Simulation summary

monoclinic Ga2O3, Zn replacing Ga paired with N replacing O (Zn_Ga–N_O), charge +2, spin 1, on the Ga site with 4 O at a mean 1.84 Å and the O site with 3 Ga at a mean 1.91 Å, about C1 symmetry, nucleus: Zn with 3 O at 1.85 to 1.91 Å and 1 N at 2.20 Å, part of the defect, 2.2 Å from the atom with the most spin
functional: HSE06
remark: the ground state is unsure
⁶⁷Zn quadrupolar coupling constant CQ: 53.5 MHz
EFG asymmetry (Vxx − Vyy)/Vzz: 0.25
∫(ρ↑ − ρ↓) dV over the atom's Voronoi cell: 0.041 electrons
s contribution to the site's PAW-sphere spin magnetisation: -0.002 electrons
p-orbital spin population in the atom's PAW sphere: 0.012 electrons
d-orbital spin population in the atom's PAW sphere: 0.025 electrons

TaN in P-6m2, Bi diffusion via vacancies, Ta-site substitutional–vacancy pair, vacancy also on the Ta site
functional: r2SCAN
remark: this method missed its lab check; a structure wasn't relaxed in its final electronic state
extrinsic diffusion activation energy (fixed vacancy concentration): 3.04 eV

transfer of one hydrogen atom from NH3* to the surface, leaving NH2*, on Ru(10-15) initially covered with 1.8 Cp rings/nm², lateral cell area: 1.69 nm²
functional: harmonic transition-state theory on r2SCAN+rVV10//rev-vdW-DF2
remark: the same calculation in rev-vdW-DF2 missed its lab check on clean surfaces' barriers; any barrier to entering the layer is left out
log10 of the reactive sticking coefficient at 300 °C, neglecting site blocking by the layer: -0.1

c-BN, Ni replacing B (Ni_B), charge -1, spin 1, about Cs symmetry, nucleus: B with 4 N at 1.51 to 1.59 Å, 2.59 Å from the atom with the most spin, mean of 2 alike
functional: HSE06
remark: in a test radical the isotropic part was over 25% off the all-electron value
¹¹B Fermi contact term A_iso: -1.73 MHz
axial part b of the boron-11 hyperfine tensor (where A∥ = a + 2b): 1.17 MHz

diamond cubic Si in Fd-3m, Zn on Si's site next to interstitial Cr, charge +1, spin 3/2, about C3v symmetry, nucleus: Si with 3 Si at 2.36 Å, 1 Zn at 2.55 Å and 1 Cr at 2.61 Å, 2.61 Å from the atom with the most spin, mean of 3 alike
functional: PBEsol on HSE06 geometries
remark: may be spin-contaminated; the isotropic part lacks core polarization
A_iso(²⁹Si): 14.1 MHz
²⁹Si anisotropic hyperfine parameter b (with A∥ = a + 2b): 3.28 MHz

a single Cl adatom on Pt(100)
functional: PBEsol
remark: the same calculation in r2SCAN+rVV10 missed its lab check on barriers
Ea for hopping along the fast-diffusion direction: 0.217 eV

an extra Co atom in amorphous Zr2Al2O7, Fermi level at mid-gap
functional: r2SCAN+rVV10 on r2SCAN geometries
remark: not checked against measurements; a learned potential made the glass
stable charge state q: 2 e

amorphous InZnO_x (In/Zn = 1/1), O atom (bonded to 1 In and 3 Zn; 3.17 Å from the defect) at an O vacancy (charge 0; the missing O was bonded to 1 In and 3 Zn; nearest metals In at 1.9 Å, Zn at 2.0 Å, Zn at 2.3 Å, Zn at 2.4 Å and In at 2.9 Å)
functional: r2SCAN
remark: not checked against measurements; a learned potential made the glass; it may ionize in a larger cell; with the core hole its sign may differ
O 1s binding energy shift in the initial-state approximation, relative to the O mean in the pristine film: -0.19 eV
defect-induced initial-state shift in the O 1s binding energy of the same atom: 0.10 eV

Ni2Si in Pnma, one extra Ge atom, kick-out configuration on an Si site
functional: r2SCAN
net Bader charge of germanium: 0.21 e
magnetic moment on the Ge atom: 0 μB
relaxation volume ΔV_rel: 21.0 Å^3
shortest Ge-Ni interatomic distance: 2.32 Å
shortest Ge-Si interatomic distance: 2.73 Å

the gas-phase protolysis Ir(acac)(cod) + HN(CH3)2 → Ir(N(CH3)2)(cod) + Hacac, Hacac: acetylacetone (enol), acac: acetylacetonate, cod: 1,5-cyclooctadiene
functional: collision-limit rate theory on r2SCAN-D4//ωB97X-D3(BJ)
remark: the same calculation in ωB97M-V missed its lab check on rates; no saddle was found, and the real rate may be far lower
upper-bound log₁₀[k∞(100 °C)/(cm³ molec⁻¹ s⁻¹)]: -30.2
upper-bound log₁₀[k∞(200 °C)/(cm³ molec⁻¹ s⁻¹)]: -25.5
upper-bound log₁₀[k∞(300 °C)/(cm³ molec⁻¹ s⁻¹)]: -22.4
upper-bound log₁₀[k∞(400 °C)/(cm³ molec⁻¹ s⁻¹)]: -20.2

hydroxylated (101) face of α-cristobalite SiO2 with 4.9 OH nm⁻² present as single silanols, band of the symmetric Si-C stretch of CH3 bonded to Si (mixed with the symmetric Si-O stretch of O bonded to two Si; one mode per cell) at the reacting site before the step O-SiMe3* + MgCp2 → O-Mg(C5H5)* + Si(C5H5)Me3 (earlier: SiMe3(NMe2) binds at O-H and loses NMe2 as HNMe2), A_cell = 1.6 nm²
functional: r2SCAN+rVV10
remark: not checked against measurements; less sure, as it couples to atoms that were held
IIR per cell (E ⊥ surface): 5.9 km/mol

amorphous HfO2 surface with 6.7 OH groups per nm², band of the bend of OH bonded to two Hf (mixed with the bend of OH bonded to Hf and Mo; the 3rd highest in wavenumber of 4 such; one mode per cell) at the reacting site after the step O-H* + MoO2Cl2 → O-MoO2Cl* + HCl, A_cell = 1.2 nm²
functional: rev-vdW-DF2
remark: such values missed their lab check in r2SCAN+rVV10; one small patch, and a learned potential made the glass; the product may have lower forms
harm. freq.: 713 cm^-1

B in place of Si at the coincident-lattice interface between the Si-terminated (111) face of CoSi2 and the N-terminated (000-1) face of wurtzite AlN, 1 solute per 1.10 nm², 9:13 surface unit cell match, twist angle 13.9°, AlN strain 0.7% and 0.7%
functional: PBEsol
remark: the same calculation in r2SCAN missed its lab check; an idealized interface, with no sites tried inside the AlN; the conductor would break within itself first; includes a transfer of charge that parted faces wouldn't have
solute-induced change in the work of separation per solute atom in the Rice-Wang model, solute on the AlN side after fracture (negative = embrittling): -3.29 eV

(0001) surface of α-Al2O3, hydroxylated with 15.3 bridging OH per nm², reaction O-WF5* + H2O → O-WF4(OH)* + HF (co-reactant's ligand exchange; following O-H* + WF6 → O-WF5* + HF; the grafted W is bonded to one O of the surface), lateral cell size 1.37 nm²
functional: RPBE//r2SCAN+rVV10
remark: not checked against measurements; other bonds change too
ΔE_rxn (separated reactants → separated products): 0.30 eV
ΔE (separated reactants → adsorbed products, before desorption): -0.13 eV
E_des of the gas-phase product: 0.43 eV

polar orthorhombic (Pca21) ZrO2 with Y on 6.25% of the cation sites and Mo on 3.12% of the cation sites, stress-free, one quasi-random Zr29Y2MoO64 cell, uniform polarization reversal with oxygen crossing the cation planes, through Pbcm
functional: PBEsol
remark: not checked against measurements
activation barrier for ferroelectric switching: 131.0 meV per formula unit
total energy change on polarization reversal with the dopant configuration frozen: 1.3 meV per formula unit
spontaneous polarisation along c, taken as half the switched charge: 66.8 μC cm⁻²

amorphous InGaZnO4 with a low mass density of 5.24 g cm⁻³, O atom (neighbours Zn at 2.07 Å (which has 4 O), Zn at 2.07 Å (4 O), In at 2.09 Å (4 O), In at 2.21 Å (5 O); 2.73 Å from the defect) at an O vacancy (charge +2; the missing O was bonded to 2 In, 1 Ga and 1 Zn; nearest metals Zn at 1.9 Å, Ga at 2.0 Å, In at 2.3 Å, In at 3.1 Å and In at 3.6 Å), spectral broadening 1 eV, measured ZnO peak used as the energy calibration standard
functional: LAK with a full core hole on r2SCAN geometries
remark: not checked against measurements; a learned potential made the glass; includes a lasting rearrangement of the glass
O K-edge σ_abs at peak 1 of 4: 1.03 Mb
σ_abs at O K-edge peak 2 of 4: 0.50 Mb
photoabsorption cross-section σ at the 3rd of 4 O K-edge peaks: 0.57 Mb
O K-edge NEXAFS peak height (absolute cross section, 4th of 4 peaks): 0.50 Mb

amorphous HfO2/monolayer MoS2 stack, O atom (bonded to 1 O at 1.46 Å and 2 Hf at 2.25 to 2.26 Å; 0.0 Å from the defect's centre; 1.5 Å into the amorphous HfO2 from the interface) at an O dangling bond (backed by three Hf) (charge +1; 1.5 Å into the amorphous HfO2 from the interface) in a stack
functional: HSE06 ΔSCF on HSE06+D3(BJ) geometries
remark: atoms' shifts narrowly missed their lab check; one small model of the interface; the defect has rebonded away from its first site
O 1s core-level shift (CLS) referenced to the same atom in the defect-free cell: 1.59 eV

amorphous InGaO_x (In/Ga = 3/1), In atom (bonded to 5 O at 2.02 to 2.32 Å), defect-free, melt-quenched sample 6
functional: r2SCAN with semicore states
remark: such values missed their lab check, which had only other elements; a learned potential made the glass
¹¹⁵In nuclear quadrupole coupling constant (C_Q): 282 MHz

the aqueous cleavage of the Si-O bond of Si-OH at a corner of the cube Si8O12, whose other corners bear H (a cluster model of SiO2) by F⁻, 3 further explicit waters, etchant at 1 mol/L, associative path
functional: LC-ωPBE-D3(BJ)/SMD//B3LYP-D4
remark: this method missed its lab check; the change with temperature is unreliable
per-bond log10 TST rate (rate in s⁻¹) for 1 M etchant at T = 80 °C: -6.7

amorphous In-Ga-Zn-O (In:Ga:Zn = 1:3:6), In atom (neighbours O at 2.10, 2.11, 2.15 and 2.19 Å; H at 1.90 Å; nearest metal Zn at 3.22 Å; 1.9 Å from the defect) at an O vacancy holding two H (charge +2; as one H on metal and a hydroxyl; the missing O was bonded to 3 In and 1 Zn; nearest metals In at 2.2 Å, In at 2.4 Å, Zn at 2.5 Å, In at 3.1 Å and In at 3.2 Å)
functional: HSE06 on r2SCAN geometries
remark: such values missed their lab check, which had only other elements; a learned potential made the glass; the sign means little, as η is near 1
¹¹⁵In nuclear quadrupole coupling constant (C_Q): -172 MHz
electric-field-gradient (EFG) asymmetry η: 0.85

SiH2I2_ad on the Si termination of tetragonal WSi2(112) already bearing W adatoms at an areal density of 18.5 nm⁻², lateral cell area: 1.24 nm²
functional: rev-vdW-DF2
remark: this method missed its lab check on clean surfaces; an adsorbed state may be short-lived; it may split as it lands; the layer is metastable
binding energy to the surface (negative if bound): -2.08 eV

dissociation of adsorbed SiH3Cl into adsorbed SiH2Cl and H on the F-covered, Si-terminated TaSi2(10-12) surface (15.7 F nm⁻²), lateral cell area: 1.53 nm²
functional: harmonic transition-state theory on rev-vdW-DF2
remark: this method missed its lab check on clean surfaces' barriers; the surface itself rearranges; the layer rearranges into a lower form than its reference; an adsorbed state may be short-lived; it may split as it lands; the layer has a lower arrangement that the search missed; counts from the reactant's rearranged layer; the top may be too high, as its layer is in a higher form than the reactant's; the search may have missed a lower arrangement of the layer; may include a further rebuilding of the surface; the saddle is mainly another motion than the bond's breaking
log₁₀ of the forward rate constant kf (s⁻¹) at 200 °C: -1.7
log₁₀ of the forward rate constant kf (s⁻¹) at 300 °C: 0.4
log₁₀ of the forward rate constant kf (s⁻¹) at 400 °C: 1.9

reaction Rh(C2H4)2(acac)* → Rh(CH3C(O)CHC(CH2)O)(C2H4)2* + H* on Rh(211) precovered with 1.7 acac per nm², 1.78 nm² cell, acac: acetylacetonate
functional: rev-vdW-DF2
remark: this method missed its lab check on clean surfaces' barriers
ETS − EIS, with the adsorbed reactant as initial state: 0.60 eV

CpZrCl3(ads) + AlI2(ads) → CpZrCl2(ads) + AlClI2(ads) on Al-terminated D0_23 ZrAl3(110)
functional: harmonic transition-state theory on RPBE//rev-vdW-DF2
log₁₀(k1/s⁻¹), forward step, per site with θ = 1 for each adsorbed reactant, T = 200 °C: 7.3
log₁₀(k1/s⁻¹), forward step, per site with θ = 1 for each adsorbed reactant, T = 300 °C: 8.1
log₁₀(k1/s⁻¹), forward step, per site with θ = 1 for each adsorbed reactant, T = 400 °C: 8.7
log10 of the site-normalized backward rate constant in s⁻¹ at unit coverages, 300 °C: 3.9